- eta-AuSn4 (Ccce, No. 68), XPS Au 4f7/2 signal: HSE binding energy from the Fermi level 84.07 eV
- Pr3Sn5 (Cmcm, No. 63), XPS Sn 3d signal, reference: white tin, in space group 141: r²SCAN binding energy from the Fermi level 484.91 eV, binding energy shift 0.01 eV, initial state part of the shift 0.00 eV, screening part of the shift 0.01 eV
- Cu2GeTe3 (Imm2), Cu 2p core level, reference: copper, in space group 225: r²SCAN binding energy from the Fermi level 932.81 eV, binding energy shift 0.11 eV, initial state part of the shift -0.43 eV, screening part of the shift 0.54 eV
- Rb2Sc2InTe6 (C2/m), Rb 3d core level, reference: rubidium, in space group 229: r²SCAN binding energy from the Fermi level 110.18 eV, binding energy shift -1.82 eV, initial state part of the shift -2.31 eV, screening part of the shift 0.49 eV
- B2 MnZn (Pm-3m), Mn 2p core level, reference: ferromagnetic MnP, in space group 62: r²SCAN binding energy from the Fermi level 638.93 eV, binding energy shift 0.23 eV, initial state part of the shift 0.06 eV, screening part of the shift 0.18 eV
- Zr8C3N2 (C2/m), N 1s core level: HSE binding energy from the Fermi level 396.73 eV
- Al2Ge2Sr (P-3m1, No. 164), XPS Ge 3d5/2 signal: HSE (remark: The crystal has few states at the Fermi level, so the lifted electron may raise that level in the supercell, and the energy with it. In r2SCAN such crystals' lines lay up to 0.8 eV above those with the electron taken out) binding energy from the Fermi level 28.34 eV
- Te4Ti3 (C2/m, No. 12), XPS Ti 2p signal, reference: titanium, in space group 194: r²SCAN binding energy from the Fermi level 453.16 eV, binding energy shift -0.64 eV, initial state part of the shift 0.40 eV, screening part of the shift -1.04 eV
- In2Pt (Fm-3m, No. 225), XPS Pt 4f7/2 signal: HSE binding energy from the Fermi level 70.55 eV
- La2Rh7 (R-3m, No. 166), XPS Rh 3d signal, reference: rhodium, in space group 225: r²SCAN binding energy from the Fermi level 306.61 eV, binding energy shift -0.59 eV, initial state part of the shift -0.68 eV, screening part of the shift 0.09 eV
- tetragonal perovskite monostrontium ruthenate (I4/mcm, No. 140), XPS Ru 3d signal, reference: ruthenium, in space group 194: r²SCAN binding energy from the Fermi level 281.01 eV, binding energy shift 1.01 eV, initial state part of the shift 1.40 eV, screening part of the shift -0.39 eV
- PrRu4Sb12 (Im-3), Sb 3d5/2 core level: HSE binding energy from the Fermi level 524.58 eV